Calculated properties

Compound & Space group & System & Method & Density of states N(E) averaged over approximately EF ± 0.4 eV [states/eV per atom] \\
\hline
Pt₄S₂Se₅Te & P3m1 & neutral S monovacancy (site 1 of 2), 36-site supercell & rVV10 & 0.322 \\
TaVSi₂As₂ & P4mm & W-for-vanadium substitution, 1 in every 4 substituted & SCAN+rVV10 & 0.241 \\